| formula | symmetry | case | functional | remark | result |
|---|---|---|---|---|---|
| one boron atom introduced into the amorphous Ti35Si22N43 structure | - | in one cell, at the most stable site, with nearby atoms Si 1.96, Si 1.99, Si 2.01, Si 2.28, Ti 2.45, Ti 2.73, Ti 2.78 Å away | r²SCAN | a learned potential made the glass | vibrational frequency of B in the fixed host (lowest of three modes) 354 cm⁻¹; vibrational frequency of B in the fixed host (middle of three modes) 647 cm⁻¹; vibrational frequency of B in the fixed host (highest of three modes) 757 cm⁻¹ |
| IGZO | P2/m | W-on-In substitution adjacent to a Zn antisite on the Ga site, Ga and Zn ordered in rows, charge +1, spin 1/2, on the In site with 6 O at a mean 2.19 Å, about C1 symmetry, nucleus: Ga with 5 O at 1.84 to 2.12 Å, 3.63 Å from the atom with the most spin | HSE | the isotropic part lacks core polarization | principal ⁶⁹Ga hyperfine value (smallest in size) 30.2 MHz; principal ⁶⁹Ga hyperfine value (middle in size) 30.3 MHz; principal ⁶⁹Ga hyperfine value (largest in size) 35.2 MHz |
| electron-induced charge-separating dissociation of the isolated Pt(CO)2(pyridine) complex into Pt(CO)2⁻ and pyridine⁺, with the electron scattered | - | py: pyridine | r2SCAN-D4//ωB97X-D3(BJ) | not checked against measurements | thermochemical threshold energy at 0 K 8.41 eV |
| beryllium selenide | F-43m | pure shear stress on the (111) plane in the [1-10] direction | r²SCAN | - | strain energy (at 38.5% shear strain) 291.9 meV/atom; strain energy (at 39.4% shear strain) 301.7 meV/atom |
| gaseous Ni(NMe2) | - | name: (dimethylamido)nickel | binary-encounter-Bethe (BEB) theory on G0W0 levels//ωB97X-D3(BJ) | not checked against measurements | electron-impact ionization rate coefficient (Maxwellian electrons, kT = 2 eV) 8.7e-16 m³/s; electron-impact ionization rate coefficient (Maxwellian electrons, kT = 3 eV) 4.8e-15 m³/s; electron-impact ionization rate coefficient (Maxwellian electrons, kT = 5 eV) 2.4e-14 m³/s; electron-impact ionization rate coefficient (Maxwellian electrons, kT = 10 eV) 1e-13 m³/s |
| NbAl3 | I4/mmm | D022 structure, under a constant hydrostatic pressure of 4 GPa, in tension along [001], other stresses relaxed, stress and strain counted from the hydrostatic state | r²SCAN | past the first instability in r2SCAN | shortest Nb-Al distance (among the unstrained crystal's neighbours, at the highest stress) 2.64 Å; longest Nb-Al distance (among the unstrained crystal's neighbours, at the highest stress) 3.24 Å; shortest Al-Al distance (among the unstrained crystal's neighbours, at the highest stress) 2.64 Å; longest Al-Al distance (among the unstrained crystal's neighbours, at the highest stress) 3.24 Å |
| P-for-W substitution in a freestanding 2H-phase WSe2 monolayer | - | - | dielectric-dependent range-separated hybrid r2SCAN | - | highest stable charge 1 e; lowest stable charge -1 e |
| reaction Cu(hfac)(vtms)(g) + 11/2 H2O2(g) → Cu(s) + vtms(g) + 5 CO2(g) + 3 H2O(g) + 6 HF(g) | - | hfac: hexafluoroacetylacetonate, vtms: vinyltrimethylsilane, SiC5H12 | ωB97M-V with measured sublimation enthalpies | this method missed its lab check | reaction enthalpy at 298 K -19.82 eV |
| bond-breaking step SiBr3N(CH3)2* → N(CH3)2* + SiBr3* on the Mo/Si-terminated (110) slab of tetragonal MoSi2 | - | - | r2SCAN+rVV10//rev-vdW-DF2 | not checked against measurements; an adsorbate has partly split | reaction energy (each species adsorbed separately) -0.08 eV |
| Hf2Si2O5N2 (amorphous) | - | reaction Si-O + HBr → Si-Br + H-O of one molecule with one Si-O bond, at one 1.6 Å bond picked for a low transition state and for a low product, with the attacked Si bonded to 3 O and 1 N, and the leaving O to 1 Si and 1 Hf at an angle of 137° to the bond | r2SCAN on r2SCAN+rVV10 geometries | barely checked against measurements; a learned potential made the glass; probably about 0.2 eV too low, to judge by coupled cluster on molecules; the search is unsure in glasses with a metal; the highest of 2 saddles; the attacked bond doesn't fully break | transition-state energy (relative to the free gas and the empty glass) 1.26 eV |
| O/NbSi2(10-12) (Si-terminated surface) | - | weakest-bound of 10 O_ads per cell (9.8 nm⁻²), lowest-energy site, the rest coadsorbed | rev-vdW-DF2 | the layer reconstructs the surface, and other reconstructions may be lower; metastable, as a structure with one of the layer's atoms under the surface lies lower | largest displacement of a host atom (in the cell, from all its O atoms together) 1.23 Å; strain energy of the host lattice (in the cell, from all its O atoms together) 4.41 eV |
| bare Ru(0001) | - | band of the up-and-down vibration of H bonded to three Ru (one mode per cell) at the reacting site after the step Me* → CH2* + H* (earlier: Me is adsorbed alone), 1.0 nm² cell | r2SCAN+rVV10 | not checked against measurements; the product may have lower forms | infrared intensity (per cell, field normal to the surface) 0.2 km/mol |
| amorphous multicomponent oxide with In, Ga and Zn cations in a mole ratio of 3:1:1 | - | In atom (bonded to 5 O at 2.08 to 2.30 Å), undefected host, quenched structure no. 8 | r²SCAN | such values missed their lab check, which had only other elements; a learned potential made the glass | quadrupole coupling C_Q of ¹¹⁵In -246 MHz; field-gradient asymmetry η 0.45 |
| F added to a threefold-coordinated C atom (bonded to three Si) near the 4H-SiC(11-20)–SiO2 interface | - | distance 0.9 Å from interface 2 into 4H-SiC | r²SCAN | one site in one model; the site was built around H, so may be tight; a lower structure may be missing; the passivant doesn't stay bonded at the defect; the defect moves or rebonds away from this site; its rebonding leaves an atom further out short of a bond; its depth differs with its charge; not checked against measurements | binding energy (positive if bound) relative to a free F atom (Fermi level at the CBM of 4H-SiC) 3.74 eV |
| silicon | Fd-3m | Ir substituting for Si at an undissociated 60° dislocation, Burgers vector 1/2⟨110⟩, line along ⟨110⟩, glide plane (111), core structure: glide set, with a 5/7 ring and its core atoms paired along the line, one defect per 15.4 Å of line | HSE06 on r2SCAN geometries | the same calculation in r2SCAN missed its lab check | binding energy to the dislocation (positive if they attract, Fermi level at mid-gap, charge -1 at the core and +1 in the bulk) 1.17 eV; binding energy to the dislocation (positive if they attract, charge 0) 1.07 eV; binding energy to the dislocation (positive if they attract, charge -1) 1.55 eV |
| corundum (alumina) | - | C-on-Al substitution adjacent to a Zn-on-Al substitution, minimum-energy configuration at every charge state | DD-r2SCAN | the supercell may bias an open shell's anisotropy; not checked against measurements | slope of the formation energy with tensile biaxial strain in the (001) plane (charge -1, Fermi level at the valence band top) -93 meV/%; slope of the formation energy with tensile strain under uniaxial stress along [100] (charge -1, Fermi level at the valence band top, minimum over orientations) -42 meV/%; slope of the formation energy with tensile strain under uniaxial stress along [100] (charge -1, Fermi level at the valence band top, maximum over orientations) -17 meV/% |